| Compound | Space group | Theory | Result |
|---|---|---|---|
| Li4SnIrO6 | C2 | r2SCAN shifted to the HSE06 gap | refractive index along the b axis at 589 nm 3.14; index of refraction at 5° to the a-axis for a wavelength of 589 nm 1.52; index of refraction at 589 nm almost perpendicular to the ab-plane 2.13 |
| La2LuSbO7 | Imma | r2SCAN shifted to the HSE06 gap | direct absorption onset at α = 1 μm⁻¹ 4.77 eV; calculated onset–gap separation (E_onset − E_gap) 0.43 eV; direct absorption onset at α = 10 μm⁻¹ 5.87 eV; absorption coefficient at 589 nm from direct transitions 0.00 per μm; ideal PCE at 0.5 μm absorber thickness (direct transitions only) 0.0 % |